Simulation summary

RbBiIn2Cl6 in R3 was studied in DD-r2SCANH, where its calculated smallest direct gap equals 4.752 eV.